Cleavage through a sheet of Li on Ir sites in the (111) plane of Ir in Fm-3m (3.91 Li per nm² or 1 per 4 primitive cells of the plane, neutral cell, cut between atomic planes 2.22 Å apart) was studied in r²SCAN+rVV10 on r²SCAN geometries (remark: not checked against measurements), where its change in rigid work of separation per Li atom relative to the pure crystal equals 0.02 eV, its ideal cleavage strength (rigid separation, estimated at the opening where the r2SCAN stress peaks) equals 43.0 GPa and its relative shift of the maximum traction from the pure-crystal value, estimated at the opening of maximum traction in r2SCAN equals -4.6 %. Within r²SCAN on HSE06 geometries, Hf on Si's site next to N on O's site in α-quartz SiO2 in P3221 (charge +1, spin 1, about C1 symmetry, nucleus: O with 2 Si at 1.59 to 1.62 Å, 2.72 Å from the atom with the most spin) is found to have a quadrupolar coupling constant χ of oxygen-17 of -4.95 MHz and a spin-up minus spin-down electron count in the atom's Voronoi cell of 0.038 electrons. Ir replacing Zr in monoclinic ZrO2 (spin-polarized, total moment 1 μB at charge state 0 and 0 μB at charge state -1) was studied in HISS (remark: the host also self-traps holes; from an extrapolated curve; such barriers missed their lab check, and real ones can be far lower), where its hole capture barrier Eb (classical, CCD, initial charge state q = -1) equals 1.44 eV. Within r²SCAN molecular dynamics, the recoil ejection of HfCl from the surface of rearranged form of bare monoclinic HfO2(001), then modified (added HCl: 2.8 per nm²) (kick along the outward normal to the group HfCl as a whole, which has 5 Hf-O bonds to the surface and whose Hf lies 2.05 Å below the highest atom, 1.06 nm² cell at 0 K, one trajectory after a recoil of 17.85 eV, the departing fragment being the kicked atoms with any ligands that hung on them, less any that have broken away) is found to have a fragment magnetic moment from atomic-sphere integration, t = 13.3 fs of 0.00 Bohr magnetons, a fragment magnetic moment from atomic-sphere integration, t = 26.8 fs of 0.00 Bohr magnetons, a fragment magnetic moment from atomic-sphere integration, t = 41.8 fs of 0.00 Bohr magnetons, a fragment magnetic moment from atomic-sphere integration, t = 56.8 fs of 0.00 Bohr magnetons, a fragment magnetic moment from atomic-sphere integration, t = 74.8 fs of 0.00 Bohr magnetons and a fragment magnetic moment from atomic-sphere integration, t = 95.8 fs of 0.00 Bohr magnetons. An In atom (neighbours O at 2.12, 2.12, 2.14, 2.20, 2.25 and 2.38 Å; nearest metal In at 3.32 Å; 2.42 Å from the defect) at interstitial H (charge +1; as a hydroxyl; nearest metals In at 2.4 Å, In at 2.6 Å, In at 2.7 Å, In at 2.9 Å and In at 3.0 Å) in amorphous In2O3 was studied in HSE06 on r²SCAN geometries (remark: such values missed their lab check, which had only other elements; a learned potential made the glass), where its quadrupole coupling constant C_Q of ¹¹⁵In equals 181 MHz and its EFG asymmetry parameter η equals 0.54. Ta_6 on clean rutile TiO2(110) (lowest-lying isomer found, unreacted with the support) was studied in GGA-PBEsol (remark: the same calculation in r2SCAN+rVV10 missed its lab check; rests on an intact structure that is metastable against reacting with the surface; the program warned about an electronic state; a cluster came too near its periodic image; depends on the slab's thickness), where its formation energy per atom with respect to bulk metal equals 1.52 eV, its Eb/n relative to isolated gas-phase atoms (positive = bound) equals 7.41 eV, its energy cost of dividing into two surface-bound clusters with 4 and 2 atoms equals 0.71 eV and its energy cost of dividing into two surface-bound clusters with 3 and 3 atoms equals 2.89 eV. A freestanding 2.08-nm-thick (0001)-oriented thin film of trigonal Pt2Al3 intermetallic in P-3m1 (20 atomic planes, Al termination top and bottom, bulk-truncated d12(Al–Pt) = 0.97 Å, 300 K, I ∥ [1-100]) was studied in PBEsol + non-self-consistent spin-orbit coupling on rescaled r²SCAN geometries (remark: not checked against measurements), where its ballistic conductance per unit width equals 12.2 G₀/nm, its ballistic Landauer conductance per cross-sectional area G/A equals 0.457 ×10¹⁵ S/m², its bulk-normalized ballistic conductance per area equals 0.963 and its bulk-normalized conductivity (CRTA, same τ as bulk) equals 0.928. Si on Y's site next to Si on Y's site in cubic Y2O3 in Ia-3 (charge +1, spin 1/2, on the Y site with 6 O at a mean 2.28 Å and the Y site with 6 O at a mean 2.28 Å, about C1 symmetry, nucleus: Y with 6 O at 2.25 to 2.81 Å, 3.82 Å from the atom with the most spin) was studied in DD-PBE0 on HSE06 geometries (remark: this charge is never the stable one), where its spin-up minus spin-down electron count in the atom's Voronoi cell equals 0.210 electrons.